Compound	Space group	Case	Method	Remark	Result
BN	F-43m	S on N's site next to a vacancy of B, charge -1, spin 1/2, about C3v symmetry, nucleus: N with 4 B at 1.55 to 1.60 Å, 4.81 Å from the atom with the most spin, mean of 3 alike	HSE	-	a_iso(¹⁴N) 3.40 MHz; ¹⁴N anisotropic hyperfine constant b (A∥ = a + 2b) 0.80 MHz; CQ(¹⁴N) -0.25 MHz; η 0.03; N↑ − N↓ in the atom's Voronoi cell 0.013 electrons; s-orbital spin population in the atom's PAW sphere 0.001 electrons
2H-aluminum nitride	-	Ti–Zr defect pair (Ti_Al–Zr_Al), charge -1, spin 1/2, about Cs symmetry, nucleus: N with 2 Al at 1.80 Å, 1 Ti at 2.05 Å and 1 Zr at 2.09 Å, 2.09 Å from the atom with the most spin	r²SCAN on HSE06 geometries	the ground state is unsure; in a test radical the isotropic part was over 25% off the all-electron value	a_iso(¹⁴N) 0.03 MHz; ¹⁴N anisotropic hyperfine constant b (A∥ = a + 2b) 1.33 MHz
wurtzite gallium nitride	P6_3mc	Cd–Li defect pair (Cd_Ga–Li_i), charge +1, spin 1/2, about Cs symmetry, nucleus: N with 3 Ga at 1.94 to 1.95 Å and 1 Cd at 2.19 Å, with the most spin	DD-PBE0 on HSE06 geometries	-	a_iso(¹⁴N) 14.0 MHz; ¹⁴N anisotropic hyperfine constant b (A∥ = a + 2b) 19.6 MHz; CQ(¹⁴N) 2.60 MHz; N↑ − N↓ in the atom's Voronoi cell 0.400 electrons
beta-Si3N4	P63/m	Se on N's site, charge +2, spin 1/2, on the N site with 3 Si at a mean 1.73 Å, about C3h symmetry, nucleus: N with 3 Si at 1.73 Å, 5.76 Å from the atom with the most spin, mean of 2 alike	DD-PBE0 on HSE06 geometries	-	a_iso(¹⁴N) 0.72 MHz; ¹⁴N anisotropic hyperfine constant b (A∥ = a + 2b) 0.70 MHz; CQ(¹⁴N) -2.11 MHz; N↑ − N↓ in the atom's Voronoi cell 0.012 electrons